First-principles data

α-quartz SiO2 (No. 154), defect pair of a zirconium-for-silicon substitution and a copper interstitial defect, charge +2, spin 1/2, about C1 symmetry, nucleus: O with 2 Si at 1.64 to 1.66 Å and 1 Cu at 2.28 Å, 2.28 Å from the atom with the most spin / r2SCAN on HSE06 geometries / ¹⁷O quadrupole coupling constant: -4.40 MHz / spin density integrated over the atom's Voronoi cell: 0.033 electrons
Rh(100) with adsorbed BH2Cl / r2SCAN+rVV10//rev-vdW-DF2 (remark: the same calculation in rev-vdW-DF2 missed its lab check on binding energies; some starts fell apart, so it may be short-lived) / ΔG_ads (harmonic approximation, 200 °C, 10 Pa): -1.32 eV / ΔG_ads (harmonic approximation, 300 °C, 10 Pa): -1.07 eV / ΔG_ads (harmonic approximation, 400 °C, 10 Pa): -0.82 eV
monoclinic HfO2 (No. 14), defect pair of a sulfur-for-oxygen substitution and a titanium-for-hafnium substitution, charge +1, spin 1/2, on the O site with 3 Hf at a mean 2.08 Å, about C1 symmetry, nucleus: Hf with 6 O at 2.07 to 2.19 Å and 1 S at 2.49 Å, 2.49 Å from the atom with the most spin / PBEsol on HSE06 geometries (remark: this charge is never the stable one; the isotropic part lacks core polarization) / isotropic hyperfine coupling constant of ¹⁷⁷Hf: -7.84 MHz / ¹⁷⁷Hf anisotropic hyperfine parameter b (A∥ = a + 2b): -0.48 MHz
α-Al2O3 (R-3c), Ca on Al's site next to a vacancy of O, charge 0, spin 1/2, about C1 symmetry, nucleus: O with 4 Al at 1.85 to 1.98 Å, 1.96 Å from the atom with the most spin / HSE06 / PAW-sphere p spin population of the atom: 0.031 electrons
4H-SiC, defect pair of an aluminum-for-silicon substitution and the carbon self-interstitial, 4H polytype, charge +1, on the Si site with 4 C at 1.89 to 1.90 Å and the C site with 4 Si at 1.89 Å / r2SCAN (remark: such values missed their lab check) / C 1s E_B(defective) − E_B(pristine) in the initial-state picture for an atom 1.0 Å from the defect centre: 2.34 eV / C 1s E_B(defective) − E_B(pristine) in the initial-state picture for an atom 1.7 Å from the defect centre: 2.06 eV / average change in carbon 1s binding energy from its perfect-crystal value for 2 atoms 2.2 Å from the defect center (initial-state approximation): -0.13 eV / C 1s E_B(defective) − E_B(pristine) in the initial-state picture for an atom 2.6 Å from the defect centre: -0.01 eV / C 1s E_B(defective) − E_B(pristine) in the initial-state picture for an atom 3.1 Å from the defect centre: 0.46 eV / C 1s E_B(defective) − E_B(pristine) in the initial-state picture for an atom 3.2 Å from the defect centre: 0.44 eV
GeSe2 (amorphous), reaction Ge-Se + H2S → Ge-SH + H-Se of one molecule with one Ge-Se bond, at one 2.39 Å bond picked as typical, with the attacked Ge bonded to 4 Se, and the leaving Se to 2 Ge at an angle of 80° to the bond, with the molecule beside it, before it reacts / r2SCAN+rVV10 (remark: a learned potential made the glass) / distance between the attacked Ge and the leaving Se: 2.40 Å / r(Ge_attacked–S_molecule): 3.56 Å / internuclear distance r from the transferred H to the S of the attacking molecule: 1.34 Å / Se(leaving)–H(transferred) distance: 4.16 Å
hydroxylated β-Ga2O3(010), with 5.8 terminal OH and 5.8 bridging OH per nm², O atom (in CHO2; bonded to C; accepting an H bond from O) of reacted HCOOH (split into CHO2 (on Ga) and H (on O)), coverage 0.73 per nm² / r2SCAN+rVV10 (remark: other products may be lower) / internuclear distance of the oxygen-carbon bond: 1.24 Å / acceptor···H separation in the H bond accepted from O–H: 1.45 Å / vertical distance above the highest heavy atom of the adsorbate-free surface: 1.0 Å
elementary step SiHI3* → SiI3* + H* at the Co/Si-terminated (110) surface of CoSi2 / rev-vdW-DF2 (remark: not checked against measurements) / Δ_rE for separately adsorbed species: -1.06 eV
Ge(100)(2×1) with two H atoms per dimer (one on each Ge), etch step (*Ge)2(*GeH)Ge• + HCl(g) → (*Ge)2(*GeH)GeCl + H(g) (the dangling bond taking Cl from HCl), 1.28 nm² cell / r2SCAN+rVV10 / length of the newly formed Ge–Cl bond in the product: 2.19 Å
HfC (No. 225), vacancy-mediated gold diffusion, on Hf's site, paired with a vacancy of Hf / RPBE on r2SCAN geometries (remark: not checked against measurements; an upper bound; a lower path may be missing; activation energies built on it missed their lab check) / migration energy for three-dimensional diffusion: 4.52 eV / maximum saddle-point energy of the dopant-moving jumps, with the lowest dopant–vacancy pair as zero: 4.39 eV
amorphous InGaZnO4 surface model (OH coverage = 6.9 nm⁻²), band of the umbrella of CH3 bonded to Si (2 modes per cell) at the reacting site after the step O-H* + O-SiMe2(NMe2)* → (O)2SiMe2* + HNMe2 (earlier: SiMe2(NMe2)2 binds at O-H and loses NMe2 as HNMe2), 1.2 nm² cell / PBEsol (remark: such values missed their lab check in r2SCAN+rVV10; one small patch, and a learned potential made the glass; the product may have lower forms) / intensity-weighted average harmonic wavenumber: 1188 cm^-1
a free-standing (0001) film of 4 cation layers cut from hexagonal (P-3m1) La2O3, indexed on a 3.9 × 3.9 × 6.1 Å cell, 2×2 cell, with 3 NH3 taken up on each face per 53 Å² cell / r2SCAN+rVV10 (remark: not checked against measurements) / percentage change from bulk in the separation of cation layers 1 and 2 (labelled from the surface inwards, mean of upper and lower faces): -0.1 % / percentage change from bulk in the separation of cation layers 2 and 3 (labelled from the surface inwards, mean of upper and lower faces): 0.3 %
monoclinic ZrO2 (No. 14), defect pair of a carbon-for-oxygen substitution and a hafnium-for-zirconium substitution, charge +4, at a 3-fold site of O, C1 symmetry, local vibrational mode: the highest of 3 / r2SCAN (remark: its lab check passed, but had no case like this; the structure may be metastable in r2SCAN) / harmonic isotope shift ν(¹³C) − ν(¹²C) for substitution of the defect C atom: -30.6 cm^-1 / harmonic isotopic shift on replacing ¹⁶O with ¹⁸O at a site 1.30 Å from the defect's C: -20.3 cm^-1